Calculations on antifluorite dicopper telluride (under 3 GPa) with PW91+SOC (remark: doubtful) yield an average DOS within approximately ±0.2 eV of the Fermi level of 0.047 states/eV per atom.
With PBEsol, we obtain for Ba₂FeTaO₆ (barium iron tantalate) in #123 (remark: not the ground state) an average DOS within approximately ±0.2 eV of the Fermi level of 0.244 states/eV per atom, a spin polarization P close to the Fermi level of -50.06 % and a largest local magnetic moment (spin contribution) of 3.298 Bohr magnetons.
Calculations on Ba₂Sb in #139 with revPBE+D3(BJ) yield an average DOS within approximately ±0.2 eV of the Fermi level of 0.648 states/eV per atom.
With PBE, we obtain for NiNaSe₂ in #15 an average DOS within approximately ±0.2 eV of the Fermi level of 0.665 states/eV per atom.
Calculations on CuNi₂Co in #10 with PBE yield an average DOS within approximately ±0.2 eV of the Fermi level of 1.268 states/eV per atom, a mean magnitude of the group velocity on the Fermi surface of 2.447 10⁵ m/s, a spin polarization P close to the Fermi level of -71.78 % and a largest local magnetic moment (spin contribution) of 1.663 Bohr magnetons.
With r2SCAN, we obtain for Al₆MoNb in #187 an average DOS within approximately ±0.2 eV of the Fermi level of 0.605 states/eV per atom.
With PBE, we obtain for Ru2Pt in P-3m1 an average DOS within approximately ±0.2 eV of the Fermi level of 1.061 states/eV per atom, a mean magnitude of the group velocity on the Fermi surface of 5.107 10⁵ m/s, a directionally averaged bare plasma frequency of 7.845 eV, an ab-plane unscreened plasma frequency of 8.617 eV, a ρ_0λ averaged over transport directions of 4.739 10⁻¹⁶ Ω m² and a basal-plane resistivity scaling figure of merit (ρ_0λ) of 3.904 10⁻¹⁶ Ω m².
With PBE, we obtain for a sheet of MnFePBr an average DOS within approximately ±0.2 eV of the Fermi level of 0.606 states/eV per atom, a spin polarization P close to the Fermi level of 57.87 % and a largest local magnetic moment (spin contribution) of 2.384 Bohr magnetons.
Calculations on gamma′-Fe₄C with SCAN yield an average DOS within approximately ±0.2 eV of the Fermi level of 0.647 states/eV per atom, a spin polarization P close to the Fermi level of -58.38 % and a largest local magnetic moment (spin contribution) of 3.099 Bohr magnetons.
Calculations on Hf2Zr2C3N in R-3m with r2SCAN yield an average DOS within approximately ±0.2 eV of the Fermi level of 0.158 states/eV per atom.
With r2SCAN, we obtain for ZrHfN₂ in #123 (biaxial ε_∥ = +0.8%, (001) plane) an average DOS within approximately ±0.2 eV of the Fermi level of 0.309 states/eV per atom, a mean magnitude of the group velocity on the Fermi surface of 10.15 10⁵ m/s, a ΔE vs. the undeformed cell of 2.669 meV per atom and an average in-plane stress (tensile positive) of 4.792 GPa.
Calculations on Ta3Nb2Ru5 in P4/mmm (-3% biaxial strain in the (110) plane) with PBEsol yield an average DOS within approximately ±0.2 eV of the Fermi level of 1.015 states/eV per atom and an average in-plane stress (tensile positive) of -10.48 GPa.
With PBE, we obtain for PdIrGeSi in #6 an average DOS within approximately ±0.2 eV of the Fermi level of 0.198 states/eV per atom.
Calculations on IrPdGe in #194 with PBEsol+SOC yield an average DOS within approximately ±0.2 eV of the Fermi level of 0.559 states/eV per atom.
Calculations on HfWC2 in R-3m (+2.4% biaxial strain in the (11-20) plane, other dimensions held) with r2SCAN yield an average DOS within approximately ±0.2 eV of the Fermi level of 0.274 states/eV per atom, a mean magnitude of the group velocity on the Fermi surface of 6.138 10⁵ m/s, a ΔE vs. the undeformed cell of 29.36 meV per atom and an average in-plane stress (tensile positive) of 16.67 GPa.
With PBEsol, we obtain for AlNiLa in #189 (at the lattice parameters of LaNiZn) an average DOS within approximately ±0.2 eV of the Fermi level of 0.833 states/eV per atom.